Computed values

Within r2SCAN meta-GGA, La2Pd5Pt3Al6 (Pm) is found to have an atomic volume of 17.7 Å³ per atom.
Within HSE03, the Sn$_\text{Nb}$ (q = 0) defect (site 1 of 2) in Nb$_{2}$HfSnS$_{8}$ (P2/m) (24-atom cell) is found to have a DOS near E$_{F}$ (about ±0.4 eV) of 0.322 states/eV per atom.